DFT results

Calculations on Mo2 S1 Se2 Te1 [P3m1, No. 156] (+1% isotropic strain within the (0001) plane) with MACE-MPA-0+D3(BJ) (machine-learned potential) yield a minimum optical phonon frequency ω_min at the Γ point (imaginary modes negative) of 17.94 cm⁻¹.
With MACE-MPA-0 (machine-learned potential), we obtain for O6 Pb2 Sn1 Ti1 [Amm2, No. 38] a minimum optical phonon frequency ω_min at the Γ point (imaginary modes negative) of -69.64 cm⁻¹.
With GGA-PBEsol, we obtain for NaSi2N3 [Cmc21] a minimum optical phonon frequency ω_min at the Γ point (imaginary modes negative) of 196.2 cm⁻¹, an average ε∞ of 4.205 and a long-wavelength index of refraction (isotropic average) of 2.051.
With GGA-PBEsol, we obtain for BaSrHfGeO6 [F-43m] a minimum optical phonon frequency ω_min at the Γ point (imaginary modes negative) of 77.92 cm⁻¹.
With GFN1-xTB (tight binding), we obtain for Al4 As2 N1 P1 [Cm, No. 8] a minimum optical phonon frequency ω_min at the Γ point (imaginary modes negative) of 41.94 cm⁻¹.
With PET-OMat-S+D3(BJ) (machine-learned potential), we obtain for alumina (Al2O3) [C2/m, No. 12] (constrained to the Ga2O3 lattice) a minimum optical phonon frequency ω_min at the Γ point (imaginary modes negative) of 159.0 cm⁻¹.
Calculations on ordered Si0.125Ge0.875 [P3m1, No. 156] (uniaxially strained by -1.5% along [0001]) with Tersoff (force field) yield a minimum optical phonon frequency ω_min at the Γ point (imaginary modes negative) of 73.21 cm⁻¹.
Calculations on Bi1 Ge1 S4 Sb1 [I-4m2, No. 119] with MACE-MPA-0 (machine-learned potential) yield a minimum optical phonon frequency ω_min at the Γ point (imaginary modes negative) of -189.9 cm⁻¹.
With SevenNet-0 (machine-learned potential), we obtain for Co3 Mn1 [P-6m2, No. 187] a minimum optical phonon frequency ω_min at the Γ point (imaginary modes negative) of 112.8 cm⁻¹.
Calculations on an isolated sheet of H1 Si3 (isotropic in-plane strain of -2%) with PET-MAD-S 1.6 (machine-learned potential) yield a minimum optical phonon frequency ω_min at the Γ point (imaginary modes negative) of 71.33 cm⁻¹.
Calculations on cubic BaTiO3 [Pm-3m] (-2.4% biaxial strain in the (001) plane, other dimensions held) with PET-MAD-S 1.6 (machine-learned potential) yield a minimum optical phonon frequency ω_min at the Γ point (imaginary modes negative) of -184.7 cm⁻¹.
Calculations on Se1 Te1 [P3_221, No. 154] (+1.6% isotropic strain within the (0001) plane) with PET-OMat-S+D3(BJ) (machine-learned potential) yield a minimum optical phonon frequency ω_min at the Γ point (imaginary modes negative) of 39.01 cm⁻¹.
Calculations on B2PSb [R3m] (at 8 GPa) with GGA-PBEsol yield a minimum optical phonon frequency ω_min at the Γ point (imaginary modes negative) of 142.2 cm⁻¹.
Calculations on F1 Nb2 [Fmmm, No. 69] with GGA-PBEsol yield a minimum optical phonon frequency ω_min at the Γ point (imaginary modes negative) of 123.0 cm⁻¹.
Calculations on magnesium silicon nitride (MgSiN2) [P3m1, No. 156] (constrained to the MgGeN2 lattice) with r²SCAN yield a minimum optical phonon frequency ω_min at the Γ point (imaginary modes negative) of 229.0 cm⁻¹.
With vdW-DF2, we obtain for LiInO2 [P4/mmm] (at 15 GPa) a minimum optical phonon frequency ω_min at the Γ point (imaginary modes negative) of -419.1 cm⁻¹.
With PET-OMAD-S (machine-learned potential), we obtain for an isolated sheet of indium(I) iodide (InI) a minimum optical phonon frequency ω_min at the Γ point (imaginary modes negative) of 23.91 cm⁻¹.
Calculations on In3PAs2 [I-4m2] (-1.5% biaxial strain in the (001) plane) with SevenNet-l3i5 (machine-learned potential) yield a minimum optical phonon frequency ω_min at the Γ point (imaginary modes negative) of 51.69 cm⁻¹.
Calculations on Ge1 Pb2 Sn2 [Imm2, No. 44] with PET-OMAD-S (machine-learned potential) yield a minimum optical phonon frequency ω_min at the Γ point (imaginary modes negative) of 19.02 cm⁻¹.
Calculations on ordered Si0.5Ge0.5 [P-3m1, No. 164] ((11-20) biaxial strain, ε∥ = +2.4%, ε⊥ = 0) with GGA-PBE yield a minimum optical phonon frequency ω_min at the Γ point (imaginary modes negative) of 83.57 cm⁻¹.
With GGA-PBE, we obtain for hcp copper (+1% isotropic strain within the (0001) plane) a minimum optical phonon frequency ω_min at the Γ point (imaginary modes negative) of 100.4 cm⁻¹.
With CHGNet 0.3.0 (machine-learned potential), we obtain for Al3 C3 Sc1 [P6_3/mmc, No. 194] (uniaxially strained by -0.5% along [0001]) a minimum optical phonon frequency ω_min at the Γ point (imaginary modes negative) of 89.49 cm⁻¹.
With GGA-PBE, we obtain for As1 Au1 O2 [P4mm, No. 99] a minimum optical phonon frequency ω_min at the Γ point (imaginary modes negative) of -34.73 cm⁻¹.
With GGA-PBEsol, we obtain for Co2 Fe1 Mn1 [P2/m, No. 10] a minimum optical phonon frequency ω_min at the Γ point (imaginary modes negative) of 162.2 cm⁻¹.